Computed values

- amorphous InGaZnO4 of low density (5.53 g/cm³), In atom (bonded to 6 O; 3.11 Å from the defect) at interstitial H (charge -1; as H on metal; nearest metals Zn at 1.8 Å, In at 1.9 Å, Zn at 2.5 Å, Ga at 2.8 Å and In at 3.1 Å): r²SCAN (remark: such values missed their lab check, which had only other elements; a learned potential made the glass; usually not the lowest form at this charge) indium-115 quadrupolar coupling C_Q 237 MHz, asymmetry ηQ of the quadrupole coupling tensor 0.71
- a-In-Ga-O (cation ratio In:Ga = 1:1), In atom (with a share of the trapped electrons; neighbours O at 2.15, 2.19, 2.20, 2.20 and 2.50 Å; nearest metal In at 2.78 Å; 3.6 Å from the defect) at interstitial H (charge -1; as a hydroxyl; nearest metals Ga at 2.5 Å, In at 2.7 Å, Ga at 2.8 Å, In at 3.1 Å and Ga at 3.3 Å): LAK on r2SCAN geometries (remark: such values missed their lab check, which had only other elements; a learned potential made the glass; it may ionize in a larger cell; metals trap two of the electrons, and in HSE06 such forms are almost never as stable as charge +1; includes a lasting rearrangement of the glass) indium-115 quadrupolar coupling C_Q 226 MHz, asymmetry ηQ of the quadrupole coupling tensor 0.79
- amorphous oxide with a metal composition of In:Ga:Zn = 4:2:3, In atom (bonded to 4 O at 1.99 to 2.12 Å), non-defective cell, melt-quench realization 3: HSE06 on r2SCAN geometries (remark: such values missed their lab check, which had only other elements; a learned potential made the glass) indium-115 quadrupolar coupling C_Q -302 MHz
- amorphous oxide with a metal composition of In:Ga:Zn = 2:1:1, In atom (bonded to 5 O at 2.02 to 2.17 Å), non-defective cell, melt-quench realization 2: HSE06 on r2SCAN geometries (remark: such values missed their lab check, which had only other elements; a learned potential made the glass) indium-115 quadrupolar coupling C_Q -273 MHz
- amorphous In2O3 (a-In2O3), In atom (bonded to 6 O; 2.51 Å from the defect) at interstitial H (charge +1; as a hydroxyl; nearest metals In at 2.5 Å, In at 2.5 Å, In at 2.6 Å, In at 2.7 Å and In at 2.8 Å): r²SCAN (remark: such values missed their lab check, which had only other elements; a learned potential made the glass) indium-115 quadrupolar coupling C_Q -230 MHz, asymmetry ηQ of the quadrupole coupling tensor 0.72
- amorphous In-Ga-Zn oxide (In:Ga:Zn = 3:1:2), In atom (bonded to 5 O; 3.24 Å from the defect) at an O vacancy (charge +2; the missing O was bonded to 3 In and 1 Zn; nearest metals In at 2.4 Å, In at 2.4 Å, In at 2.4 Å, Zn at 2.9 Å and In at 3.2 Å): r²SCAN (remark: such values missed their lab check, which had only other elements; a learned potential made the glass) indium-115 quadrupolar coupling C_Q -167 MHz, asymmetry ηQ of the quadrupole coupling tensor 0.59
- amorphous oxide with a metal composition of In:Ga:Zn = 5:1:6, In atom (bonded to 6 O; 3.91 Å from the defect) at interstitial H (charge +1; as a hydroxyl; nearest metals Zn at 2.6 Å, Zn at 2.6 Å, In at 2.6 Å, Zn at 2.8 Å and Zn at 2.8 Å): r²SCAN (remark: such values missed their lab check, which had only other elements; a learned potential made the glass; includes a lasting rearrangement of the glass) indium-115 quadrupolar coupling C_Q -213 MHz, asymmetry ηQ of the quadrupole coupling tensor 0.38
- amorphous oxide with a metal composition of In:Ga:Zn = 5:1:3, In atom (neighbours O at 2.07, 2.10, 2.15, 2.15 and 2.23 Å; nearest metal Zn at 2.94 Å; 2.32 Å from the defect) at an O vacancy (charge +2; the missing O was bonded to 3 In and 1 Ga; nearest metals In at 2.3 Å, In at 2.3 Å, Ga at 2.5 Å, In at 2.6 Å and In at 3.4 Å): HSE06 on r2SCAN geometries (remark: such values missed their lab check, which had only other elements; a learned potential made the glass) indium-115 quadrupolar coupling C_Q 340 MHz, asymmetry ηQ of the quadrupole coupling tensor 0.85
- amorphous oxide with a metal composition of In:Ga:Zn = 1:1:2, In atom (bonded to 5 O; 3.59 Å from the defect) at interstitial H (charge -1; as a hydroxyl; nearest metals Zn at 2.3 Å, Zn at 2.5 Å, Zn at 2.6 Å, In at 2.9 Å and Zn at 2.9 Å): HSE06 on r2SCAN geometries (remark: such values missed their lab check, which had only other elements; a learned potential made the glass; it may ionize in a larger cell; metals trap two of the electrons, and in HSE06 such forms are almost never as stable as charge +1; includes a lasting rearrangement of the glass) indium-115 quadrupolar coupling C_Q 245 MHz
- amorphous In-Ga-Zn oxide (In:Ga:Zn = 4:1:1), In atom (bonded to 6 O; 2.93 Å from the defect) at an O vacancy holding two H (charge +2; as one H on metal and a hydroxyl; the missing O was bonded to 3 In and 1 Ga; nearest metals In at 2.2 Å, In at 2.2 Å, In at 2.3 Å, Ga at 2.4 Å and In at 3.1 Å): HSE06 on r2SCAN geometries (remark: such values missed their lab check, which had only other elements; a learned potential made the glass) indium-115 quadrupolar coupling C_Q 230 MHz
- amorphous In-Ga-Zn oxide (In:Ga:Zn = 3:1:1), In atom (bonded to 4 O and 1 H; to 5 O without the defect; 1.87 Å from the defect) at an O vacancy holding two H (charge 0; as two H on metals; the missing O was bonded to 3 In; nearest metals In at 2.0 Å, In at 2.2 Å, In at 2.5 Å, Zn at 2.6 Å and In at 3.6 Å): r²SCAN (remark: such values missed their lab check, which had only other elements; a learned potential made the glass) indium-115 quadrupolar coupling C_Q 188 MHz, asymmetry ηQ of the quadrupole coupling tensor 0.30